* Hf3Co2Ga4 (P3, no. 143), neutral Hf_{Ga} (12-fold site), 27-atom supercell, referenced to the pure elements: PET-OMat-S (machine-learned potential) E_f 0.8 eV
* Ru2CoAl3 (P4/mmm, no. 123), neutral Vac_{Ru}, 24-atom supercell, referenced to the pure elements: r2SCAN E_f 1.5 eV
* Y2O2BrI (P4mm, no. 99), neutral Vac_{Br}, 48-atom supercell, referenced to the pure elements: MS-B86bl (remark: doubtful: it includes the strain energy of another functional's geometry) E_f 3.6 eV
* Pt4NiCu11 (Fmmm, no. 69), neutral Pt_{Cu} (site 5 of 5), 32-atom supercell, referenced to the pure elements: HSE06 (remark: doubtful: it includes the strain energy of another functional's geometry) E_f 0.2 eV
* Ag2Cu3NiSn2 (Pmm2), neutral Ni-on-Cu antisite (next to 4 Ag, 4 Cu and 4 Sn), 32-atom cell, from the pure elements: r2SCAN E_f -0.1 eV
* CdZn3S2Se2 (R3m, no. 160), neutral Vac_{Se} (next to 1 Cd and 3 Zn), 32-atom supercell, referenced to the pure elements: PBEsol E_f 3.3 eV
* In8TeS2Se5 (P3m1, no. 156), neutral Vac_{In} (site 7 of 8), 48-atom supercell, referenced to the pure elements: r²SCAN+D3(BJ) E_f 3.3 eV
* Ca3Pd2Au (Cmmm), neutral C interstitial, 24-atom cell, from the pure elements: PBEsol E_f 2.0 eV
* K3TeH (Pm-3m, no. 221), neutral Vac_{K}, 40-atom supercell, referenced to the pure elements: SCAN+rVV10 (remark: doubtful: it includes the strain energy of another functional's geometry) E_f 2.8 eV
* GaAl7As8 (Amm2, no. 38), neutral As_{Al} (site 1 of 4), 64-atom supercell, referenced to the pure elements: HSE06 (remark: doubtful: it includes the strain energy of another functional's geometry) E_f 2.8 eV
* Cr2Ir9Ni (P4/mmm, no. 123), neutral Cr_{Ir} (site 3 of 4), 48-atom supercell, referenced to the pure elements: r2SCAN (remark: doubtful) E_f 0.4 eV
* Ta2NbIr (P42/mmc, no. 131), neutral Vac_{Ir}, 32-atom supercell, referenced to the pure elements: r²SCAN+SOC (remark: doubtful: it includes the strain energy of another functional's geometry) E_f 6.1 eV